Calculated properties

When interstitial P in zinc-blende InP [F-43m] (charge 0, spin 1/2, about Cs symmetry) is calculated with HSE06, the net unpaired spin on all indium atoms combined is 0.09 electrons and the net unpaired spin on all phosphorus atoms combined is 0.91 electrons.
When a vacancy of In in bixbyite In2O3 [Ia-3] (charge 0, spin 1/2, on the In site with 6 O at a mean 2.19 Å, about C2 symmetry) is calculated with r2SCAN on HSE06 geometries, the net unpaired spin on all indium atoms combined is -0.01 electrons and the net unpaired spin on all oxygen atoms combined is 1.01 electrons.